Calculated properties

OH⁻/N(CH3)4⁺ etching of the Ge-H bond of the GeH2(SiH3)-H cluster (model for SiGe) in water, direct mechanism with no adduct intermediate, 3 additional explicit waters, preformed etchant complex at 1 mol/L by ωB97M-V/C-PCM//B3LYP-D4 (remark: this method missed its lab check; in ωB97M-V/SMD it lies below a neighboring minimum, so is no barrier from that side) → Gibbs energy of the second transition state relative to the separated reactants (H transfer, 25 °C) 95.6 kJ/mol
hydrolysis of the In–As bond in the InAs cluster model In(OH)2(H2O)-AsH2 by H2O in aqueous solution, no extra explicit H2O, [etchant] = 1 M, hydrolytic pathway by LC-ωPBE-D3(BJ)/SMD//B3LYP-D4 (remark: this method missed its lab check; in ωB97M-V/SMD it lies below a neighboring minimum, so is no barrier from that side; includes the metal's uptake of water; the metal may hold too few waters) → Gibbs energy of the second transition state relative to the separated reactants (In-As breaks, 25 °C) 59.8 kJ/mol
cleavage of the Si-O bond at Si(CH3)2-O by the HF2⁻ anion in water, low-κ organosilicate ring model Si(CH3)2O(SiH2O), plus 3 explicit H2O, etchant conc. 1 M, proceeding associatively by r²SCAN-D4/SMD//B3LYP-D4 (remark: this method missed its lab check; no saddle was found, so a constrained structure stands in for it) → Gibbs energy of the second transition state relative to the separated reactants (Si-O breaks, 25 °C) 14.1 kJ/mol
cleavage of the Si–Ge bond by aqueous F⁻ in the Si(SiH3)2(OH)-GeH3 cluster model of SiGe, plus 3 explicit H2O, etchant conc. 1 M, proceeding associatively by ωB97M-V/C-PCM//B3LYP-D4 (remark: this method missed its lab check; no saddle was found, so a constrained structure stands in for it) → Gibbs energy of the second transition state relative to the separated reactants (Si-Ge breaks, 25 °C) 17.7 kJ/mol
water-only wet etch step on an oxidized Ge nitride surface (cluster GeF3-NHGe(OH)3, Ge-N bond hydrolyzed), associative reaction in pure water with 3 more waters included explicitly by ωB97M-V/SMD//B3LYP-D4 (remark: this method missed its lab check; in ωB97M-V/SMD it lies below a neighboring minimum, so is no barrier from that side) → Gibbs energy of the second transition state relative to the separated reactants (H transfer, 25 °C) -22.7 kJ/mol
Si-N cleavage by aqueous HF/H3PO4 in a Si(CH3)2(NH2)-NHSiH3 cluster representing SiCN, 3 additional explicit water molecules, 1 M preassociated etchant, associative pathway by ωB97M-V/SMD//B3LYP-D4 (remark: this method missed its lab check; in ωB97M-V/SMD it lies below a neighboring minimum, so is no barrier from that side) → Gibbs energy of the second transition state relative to the separated reactants (H transfer, 25 °C) -23.9 kJ/mol
the aqueous cleavage of the Ge-Si bond of GeH2F-SiH3 (a cluster model of SiGe) by OH⁻, 3 further explicit waters, etchant at 1 mol/L, associative path by LC-ωPBE-D3(BJ)/SMD//B3LYP-D4 (remark: this method missed its lab check; no saddle was found, so a constrained structure stands in for it) → Gibbs energy of the second transition state relative to the separated reactants (Ge-Si breaks, 25 °C) 101.7 kJ/mol, Gibbs energy of the third transition state relative to the separated reactants (Ge-O forms, 25 °C) 95.0 kJ/mol
the aqueous oxidation of the Zn-Se bond of Zn(OH)(H2O)2-SeH (a cluster model of ZnSe) by Br2, 3 further explicit waters, etchant at 1 mol/L, multistep oxidation by PBE0-D3(BJ)/SMD//B3LYP-D4 (remark: this method missed its lab check; in ωB97M-V/SMD it lies below a neighboring minimum, so is no barrier from that side; includes the metal's uptake of water; the metal may hold too few waters) → Gibbs energy of the second transition state relative to the separated reactants (Zn-Se breaks and Br-Br breaks, 25 °C) -55.4 kJ/mol
reaction of the SiGe model cluster SiH(OH)2-GeH3 with OH⁻ and N(CH3)4⁺ in water that breaks the Si–Ge bond, 3 additional explicit water molecules, 1 M preassociated etchant, associative pathway by ωB97M-V/SMD//B3LYP-D4 (remark: this method missed its lab check; in ωB97M-V/SMD it lies below a neighboring minimum, so is no barrier from that side) → Gibbs energy of the second transition state relative to the separated reactants (Si-Ge breaks, 25 °C) -8.2 kJ/mol
the aqueous oxidation of the Si-H bond of Si(SiH3)2F-H (a cluster model of silicon) by H2O2 with NH3, 3 further explicit waters, etchant at 1 mol/L, its parts already together, multistep oxidation by ωB97M-V/SMD//B3LYP-D4 (remark: this method missed its lab check; probably too high, as this functional overestimates saddles with a long O-O bond) → Gibbs energy of the second transition state relative to the separated reactants (H-O forms, Si-H breaks and O-O breaks, 25 °C) 67.6 kJ/mol
oxidation by H2O2 in water of the Si-C bond of Si(OH)2F-CH2SiH3, a molecular model of SiC or SiCO, 3 additional explicit water molecules, 1 M etchant, stepwise oxidation by ωB97M-V/C-PCM//B3LYP-D4 (remark: this method missed its lab check; probably too high, as this functional overestimates saddles with a long O-O bond) → Gibbs energy of the second transition state relative to the separated reactants (C-O forms, Si-C breaks, O-O breaks and H transfer, 25 °C) 144.1 kJ/mol
aqueous-phase scission of the silicon–oxygen bond in Si(OH)2F-OSiH3 (a molecular model for SiO2) by the HF2⁻ ion, plus 2 explicit H2O, etchant conc. 1 M, proceeding associatively by DLPNO-CCSD(T)/CBS//B3LYP-D4 plus ωB97M-V/SMD solvation (remark: this method missed its lab check; in ωB97M-V/SMD it lies below a neighboring minimum, so is no barrier from that side; the vibrations don't confirm a saddle) → Gibbs energy of the second transition state relative to the separated reactants (H transfer, 25 °C) 22.4 kJ/mol
the aqueous cleavage of the Si-O bond of Si(OH)2F-OH by F⁻ with NH4⁺, 3 further explicit waters, etchant at 1 mol/L, its parts already together, associative path by PBE0-D3(BJ)/SMD//B3LYP-D4 (remark: this method missed its lab check; in ωB97M-V/SMD it lies below a neighboring minimum, so is no barrier from that side) → Gibbs energy of the second transition state relative to the separated reactants (2 H transfers, 25 °C) 35.3 kJ/mol
aqueous cleavage of the Ge-Si bond of Ge(OH)-Si at a corner of a ten-atom cage cut from silicon and capped with H, as on a (111) face, with Si elsewhere (a cluster model of SiGe) by OH⁻, plus 3 explicit H2O, etchant conc. 1 M, proceeding associatively by r²SCAN-D4/SMD//B3LYP-D4 (remark: this method missed its lab check; no saddle was found, so a constrained structure stands in for it) → Gibbs energy of the second transition state relative to the separated reactants (Ge-Si breaks, 25 °C) 77.2 kJ/mol
F⁻-induced Si-Ge bond rupture with NH4⁺ present in the SiH3-GeH3 cluster model of SiGe in aqueous media, 3 additional explicit water molecules, 1 M preassociated etchant, associative pathway by ωB97M-V/SMD//B3LYP-D4 (remark: this method missed its lab check; no saddle was found, so a constrained structure stands in for it) → Gibbs energy of the second transition state relative to the separated reactants (Si-Ge breaks, 25 °C) 63.1 kJ/mol, Gibbs energy of the third transition state relative to the separated reactants (Si-O forms, 25 °C) 66.3 kJ/mol
peracetic acid (PAA) oxidation of the Si–Si bond of the Si model cluster Si(OH)3–SiH(SiH3)2 in aqueous solution, 3 additional explicit water molecules, 1 M etchant, stepwise oxidation by r²SCAN-D4/SMD//B3LYP-D4 (remark: this method missed its lab check; in ωB97M-V/SMD it lies below a neighboring minimum, so is no barrier from that side) → Gibbs energy of the second transition state relative to the separated reactants (H transfer, 25 °C) 34.5 kJ/mol
wet-etch step in which HF in water breaks the Ge-O bond of Ge(OH)3-OSiH3 (cluster model of the oxide formed on SiGe), plus 2 explicit H2O, etchant conc. 1 M, proceeding associatively by PBE0-D3(BJ)/SMD//B3LYP-D4 (remark: this method missed its lab check; in ωB97M-V/SMD it lies below a neighboring minimum, so is no barrier from that side) → Gibbs energy of the second transition state relative to the separated reactants (H transfer, 25 °C) 23.7 kJ/mol
hydrolytic cleavage of the silicon–nitrogen bond of the SiCN model compound Si(OH)3-N(CH3)SiH3 facilitated by aqueous H3PO4, plus 3 explicit H2O, etchant conc. 1 M, proceeding associatively by r²SCAN-D4/SMD//B3LYP-D4 (remark: this method missed its lab check; in ωB97M-V/SMD it lies below a neighboring minimum, so is no barrier from that side) → Gibbs energy of the second transition state relative to the separated reactants (H transfer, 25 °C) 2.1 kJ/mol, Gibbs energy of the third transition state relative to the separated reactants (Si-N breaks, 25 °C) 11.0 kJ/mol
splitting of Si(OH)3-OH at its Si-O bond by HF2⁻ dissolved in water, plus 4 explicit H2O, etchant conc. 1 M, proceeding associatively by DLPNO-CCSD(T)/CBS//B3LYP-D4 plus ωB97M-V/SMD solvation (remark: this method missed its lab check; in ωB97M-V/SMD it lies below a neighboring minimum, so is no barrier from that side) → Gibbs energy of the second transition state relative to the separated reactants (H transfer, 25 °C) 30.9 kJ/mol
hydrolysis of the Ga–Sb bond in the GaSb cluster model GaCl2(H2O)-SbH2 by H2O in aqueous solution, hydrolysis in pure water, 3 additional explicit water molecules by PBE0-D3(BJ)/SMD//B3LYP-D4 (remark: this method missed its lab check; no saddle was found, so a constrained structure stands in for it; includes the metal's uptake of water; the metal may hold too few waters) → Gibbs energy of the second transition state relative to the separated reactants (Ga-Sb breaks, 25 °C) 75.0 kJ/mol
hydrolytic cleavage of the silicon–oxygen bond of the SiO2 model compound Si(OH)3-OSi(OH)F2 facilitated by aqueous H3PO4, plus 3 explicit H2O, etchant conc. 1 M, proceeding associatively by r²SCAN-D4/SMD//B3LYP-D4 (remark: this method missed its lab check) → Gibbs energy of the second transition state relative to the separated reactants (H transfer, 25 °C) 53.8 kJ/mol, Gibbs energy of the second intermediate relative to the separated reactants (adduct, 25 °C) 51.2 kJ/mol
the aqueous cleavage of the Si-Ge bond of SiH3-GeH3 (a cluster model of SiGe) by water (helped by H3PO4), 3 further explicit waters, etchant at 1 mol/L, direct path with no adduct by r²SCAN-D4/SMD//B3LYP-D4 (remark: this method missed its lab check; in ωB97M-V/SMD it lies below a neighboring minimum, so is no barrier from that side) → Gibbs energy of the second transition state relative to the separated reactants (2 H transfers, 25 °C) 89.0 kJ/mol
neutral hydrolysis of the B–O bond of the borosilicate glass model cluster B(OH)2–OSi(OH)3 in water, associative reaction in pure water with 6 more waters included explicitly by ωB97M-V/C-PCM//B3LYP-D4 (remark: this method missed its lab check; in ωB97M-V/SMD it lies below a neighboring minimum, so is no barrier from that side) → Gibbs energy of the second transition state relative to the separated reactants (H transfer, 25 °C) 31.6 kJ/mol, Gibbs energy of the fourth transition state relative to the separated reactants (B-O breaks, 25 °C) 42.0 kJ/mol
the aqueous cleavage of the Si-N bond of SiF2-NH in the ring SiF2NH(SiH2NH)3 (a cluster model of silicon nitride) by acid hydrolysis with H3O⁺, 3 further explicit waters, etchant at 1 mol/L, associative path by ωB97M-V/C-PCM//B3LYP-D4 (remark: this method missed its lab check; in ωB97M-V/SMD it lies below a neighboring minimum, so is no barrier from that side) → Gibbs energy of the second transition state relative to the separated reactants (H transfer, 25 °C) 19.6 kJ/mol